monoclinic AlNbO<sub>4</sub> was studied in r2SCAN, where its theoretical band gap equals 4.02 eV. Within r2SCAN, a neutral Nb vacancy in NbRuCoNi [Pmmm] (32-atom cell, from the pure elements) (remark: doubtful) is found to have an E<sub>f</sub> of 3.74 eV. InGaSe2Te2 [P1] was studied in PET-MAD-S 1.6+D3(BJ) (machine-learned potential), where its mean atomic volume equals 28.8 A^3/atom. Cu1 Nb5 Pt4 [P4/mmm] was studied in SevenNet-0 (machine-learned potential) (remark: doubtful: it relaxed to a cell whose proportions differ from the given one's by over 8%), where its C<sub>11</sub> equals 172.1 GPa, its C<sub>12</sub> equals 189.7 GPa, its C<sub>13</sub> equals 184.0 GPa, its C<sub>33</sub> equals 290.0 GPa and its C<sub>44</sub> equals 77.56 GPa. The (0 0 1) surface plane of As1 Cd1 Na1 [Pnma] (t<sub>film</sub> = 12.0 Å) was studied in HSE06, where its electron affinity equals 2.94 eV. The (1 1 0) surface plane of Fe5 Ni2 Pd1 Pt2 [P4/mmm] (t<sub>film</sub> = 7.4 Å) was studied in r2SCAN (remark: doubtful: it includes the strain energy of another functional's geometry), where its γ<sub>surf</sub> equals 2.18 J/m². Within SCAN, BaCuNiP4 [I-4m2] is found to have a DOS near E<sub>F</sub> (about ±0.4 eV) of 0.230 states/eV per atom. NbCrN [P4/nmm] was studied in HSE06, where its theoretical band gap equals 0.00 eV. Within HSE06, the neutral point defect V<sub>In</sub> in Co4 In1 Mn1 [F-43m] (24-atom cell, μ<sub>i</sub> = μ<sub>i</sub>(pure element)) (remark: doubtful: it includes the strain energy of another functional's geometry) is found to have an E<sub>f</sub> of 2.99 eV. The neutral point defect V<sub>Sr</sub> in Bi2 O6 Sr1 Zr1 [R3] (40-atom cell, μ<sub>i</sub> = μ<sub>i</sub>(pure element)) was studied in r2SCAN, where its E<sub>f</sub> equals 6.10 eV. Within SOGGA, a neutral Cu vacancy (12-fold site) in Ag7Cu3 [R-3m] (40-atom cell, Cu-rich) (remark: doubtful: it includes the strain energy of another functional's geometry) is found to have an E<sub>f</sub> of 1.20 eV. Within LDA, A15 Mo<sub>3</sub>Ge is found to have a DOS near E<sub>F</sub> (about ±0.4 eV) of 0.510 states/eV per atom. Cd substituting for Ti in Ba3Ti2O6 [I4/mmm] (1 in 6) was studied in r2SCAN, where its cell length a equals 4.058 Å, its cell parameter along the c axis equals 21.62 Å, its mean distance between the dopant and its 5 nearest neighbours equals 2.516 Å and its volumetric strain based on volume per atom equals 3.015 %. Within PET-MAD-S 1.6 (machine-learned potential), the (0 1 0) surface plane of Ru6 V5 Zn1 [Cmmm] (t<sub>film</sub> = 18.9 Å) is found to have a γ<sub>surf</sub> of 2.69 J/m². The (0 0 1) surface plane of F6 Sn1 Sr1 [Fm-3m] (t<sub>film</sub> = 8.7 Å) was studied in LDA (remark: doubtful: it includes the strain energy of another functional's geometry), where its γ<sub>surf</sub> equals 0.33 J/m². Ir1 Sc1 Y1 Zn1 [F-43m] was studied in PBEsol, where its min. optical phonon freq. at Γ (imag. as negative) equals 81.02 cm^-1.